r²SCAN predicts that Ta3Mn8In (P3m1) has a formation energy per atom of -0.04 eV/atom.
r²SCAN predicts that BaIrIn3 (I4mm) has a formation energy per atom of -0.44 eV/atom.
r²SCAN gives Sr2Pd3CuSi2 (P3m1) a formation energy per atom of -0.64 eV/atom.
r²SCAN gives Be4H7F (Pmn21) a formation energy per atom of -0.46 eV/atom.
r²SCAN gives Ti3NbSn2C2 (P3m1) a formation energy per atom of -0.72 eV/atom.
r²SCAN+rVV10 gives technetium tetraiodide (P2/c) a formation energy per atom of -0.22 eV/atom.
r²SCAN predicts that Ba2Pd3Sn4Bi (P-4m2) has a formation energy per atom of -0.62 eV/atom.
r²SCAN predicts that CaCu5-type LaCu5 has a formation energy per atom of -0.14 eV/atom. When it is measured, the formation enthalpy is -75.7 kJ/mol (298 K).
r²SCAN+rVV10 predicts that C8H5NO8U (C2/c) has a formation energy per atom of -1.02 eV/atom.
r²SCAN predicts that Ti2Rh3Al (P-3m1) has a formation energy per atom of -0.96 eV/atom.
r²SCAN gives ordered Hf0.5Zr0.5Co (Fm-3m) a formation energy per atom of -0.36 eV/atom.
r²SCAN gives TiW7 (R-3m) a formation energy per atom of -0.06 eV/atom.
r²SCAN predicts that Sc4Co3Cu (P4/mmm) has a formation energy per atom of -0.30 eV/atom.
r²SCAN predicts that CuCo5S8 (F-43m) has a formation energy per atom of -0.53 eV/atom.
r²SCAN gives nickel hexacyanoplatinate (Fm-3m) a formation energy per atom of 0.32 eV/atom.
r²SCAN predicts that VNiPt2 (I4/mmm) has a formation energy per atom of -0.50 eV/atom.
r²SCAN+U gives PbIn2UBr8 (P-1) a formation energy per atom of -1.18 eV/atom.
r²SCAN predicts that Y2MnNi3P4 (P-4m2) has a formation energy per atom of -1.02 eV/atom.
r²SCAN+U predicts that Cs2RbPu3F12 (R-3m) has a formation energy per atom of -3.67 eV/atom.
r²SCAN gives Li2ReCl6 (Pnnm) a formation energy per atom of -1.42 eV/atom.
r²SCAN predicts that Sc2Ti4Zn3N3 (C2/c) has a formation energy per atom of -1.22 eV/atom.
r²SCAN gives Hf2TiNi2Pd2As4 (Pm) a formation energy per atom of -0.77 eV/atom.
r²SCAN gives RuB (I41md) a formation energy per atom of -0.28 eV/atom.
r²SCAN+U gives Mg2CoTa2O8 (C2/c) a formation energy per atom of -2.89 eV/atom.